| compound | system | functional | remark | second-order elastic constant C44 [GPa] | second-order elastic constant C55 [GPa] | second-order elastic constant C66 [GPa] |
|---|---|---|---|---|---|---|
| ferroelectric Pca21-phase Hf0.25Zr0.75O2 with uncompensated V_O (1.56% of O sites) | zero stress, single Zr24Hf8O63 SQS, single domain, axis 1 ∥ long axis, axis 3 ∥ P (fluorite reference) | LDA | not checked against measurements | 89 | 96 | 134 |